Simulation summary

formula, space group, system, functional, result
Hg₂PCl₂, "C2/m, no. 12", -, r2SCAN meta-GGA, calculated lowest direct band-gap energy E_dir 2.483 eV
CaAl₄As₄Se, "R3m, no. 160", -, GW (G0W0@r2SCAN), calculated lowest direct band-gap energy E_dir 2.209 eV
AlBN₂, "P4̄m2, no. 115", "biaxial ε_∥ = +1%, (001) plane", DD-r2SCANH, calculated lowest direct band-gap energy E_dir 5.164 eV
B₄PAs₂Sb, "Pmm2, no. 25", -, DFT (PBEsol), calculated lowest direct band-gap energy E_dir 0.692 eV
Ga₃AlP₂As₂, "R3m, no. 160", "biaxial ε_∥ = +3%, (112̄0) plane", r2SCAN meta-GGA, calculated lowest direct band-gap energy E_dir 1.074 eV
LuBS₃, "C2/m, no. 12", -, B3LYP+SOC, calculated lowest direct band-gap energy E_dir 3.112 eV
Cd₂HgZnTe₄, "Cm, no. 8", -, HSE06 hybrid DFT, calculated lowest direct band-gap energy E_dir 1.127 eV
Cs₂RbTlCl₄, "I4/mmm, no. 139", uniaxial [001] strain of -2%, HSE06 hybrid DFT, calculated lowest direct band-gap energy E_dir 4.970 eV; energy relative to the unstrained structure 1.650 meV atom⁻¹; axial stress under uniaxial loading (tensile positive) -0.697 GPa